First-principles data

When PbSnSSe in SnS-type monolayer form, Sn and Se up, Pb and S down (optimized after seeding polar displacements) is calculated with HSE06 on r²SCAN+rVV10 geometries (remark: not checked against measurements), the 2D polarisation P∥ parallel to the layer is 157 pC/m, the vacuum-to-vacuum electrostatic potential step (top minus bottom) is -0.794 V and the effective charge from the dipole moment per metal atom divided by its polar displacement is 4.8 e. When the gas-phase reaction CH3C(O)OH + SiCl(OSiH3)3 → HCl + Si(OSiH3)3(OC(O)(CH3)) (second reactant: a molecular model of a chloride; surface modeled: silica) is calculated with transition-state theory with Eckart tunneling on PW6B95-D3(BJ)//ωB97X-D3(BJ) (remark: not checked against measurements), the base-10 logarithm of the limiting high-pressure rate constant k∞ in cm³ molecule⁻¹ s⁻¹ at 100 °C is -25.9, the base-10 logarithm of the limiting high-pressure rate constant k∞ in cm³ molecule⁻¹ s⁻¹ at 200 °C is -23.8, the base-10 logarithm of the limiting high-pressure rate constant k∞ in cm³ molecule⁻¹ s⁻¹ at 300 °C is -22.4 and the base-10 logarithm of the limiting high-pressure rate constant k∞ in cm³ molecule⁻¹ s⁻¹ at 400 °C is -21.4. When an O atom (neighbours Ga at 1.81 Å (which has 4 O), Zn at 1.92 Å (5 O), Zn at 1.94 Å (4 O)) in a-InGaZnO (In:Ga:Zn = 1:3:6) (pristine, quenched model 6, 1 eV broadening, energies calibrated against the measured ZnO peak) is calculated with r²SCAN with half a core hole (remark: such values missed their lab check; a learned potential made the glass), the rising-edge energy at 0.25 Mb in the O K-edge absorption spectrum is 532.29 eV, the O K-edge XAS centroid (528–548 eV) is 539.07 eV, the oxygen K-edge absorption peak energy (1st of 2 peaks) is 537.0 eV and the O K-edge NEXAFS peak energy (2nd peak out of 2) is 542.1 eV. When the gas-phase reaction Ru(cyclo[CHCHCHCHN])(EtCp) + Si(CH3)(OSiH3)3 → Ru(cyclo[CHCHCHCHN])(CH3) + Si(OSiH3)3(cyclo[C(CH2CH3)CHCHCHCH]) (second reactant: a molecular model of a methyl; surface modeled: a low-k organosilicate) is calculated with PW6B95-D3(BJ)//ωB97X-D3(BJ) (remark: not checked against measurements), the enthalpy of the singlet transition state for step 2 of 2 relative to the separated reactants at 298 K is 302.4 kJ mol⁻¹.